r²SCAN+rVV10 run on Mg_2 cluster on the clean TaC(100) surface, most stable of the structures adsorbed flat finished: shortest Mg-Mg internuclear distance in the cluster = 3.02 Å, nearest-neighbor distance to a surface C atom = 2.18 Å, net spin magnetisation of the cluster by Hirshfeld partitioning = 0.0 Bohr magnetons, adhesion energy relative to the free cluster frozen in its supported geometry (positive = bound) = 3.24 eV